We ran CCSD(T)//ωB97X-D3(BJ) on dissociative electron attachment to gas-phase SiH(NH₂)₂ yielding H⁻ and Si(NH₂)₂ (remark: not checked against measurements) and found that its thermochemical reaction threshold ΔE(0 K) is 0.96 eV.

When wurtzite-structure GaN containing 4.17 at.% beryllium and 4.17 at.% titanium relative to total cations (fully relaxed Ga₄₄Be₂Ti₂N₄₈ supercell, one special quasi-random structure) is calculated with HSE (remark: not checked against measurements), the thickness-mode electromechanical coupling coefficient kt² is 1.5 %.

When the formation of H₂O and GeF₂(OH)(GeH₃) from H₂O₂ and GeHF₂(GeH₃) in aqueous solution (1 M in pure H2O, no dissociation, no explicit solvent waters) is calculated with r2SCAN-D4/SMD//B3LYP-D4 (remark: checked against only a few measurements), the Δ_rG(25 °C) is -384.9 kJ mol⁻¹.

When the reaction Ge2H5* → GeH2* + GeH3* (decomposition of an adsorbed fragment; the group's GeH3 moves to a surface Si atom that is two bonds from its site, and its Ge atom bonds to a surface Si atom that is three or more bonds from its site) at the two atoms of one dimer (Si-Ge2H5 and Si-H) on Si(001)-(2×1) with no spectator adsorbates around the reaction site (lateral cell area of 2.36 nm²) is calculated with HSE06-D3(BJ)//r2SCAN+rVV10 (remark: not checked against measurements; other bonds change too; the surface rearranged as it relaxed), the E_rxn is -0.21 eV.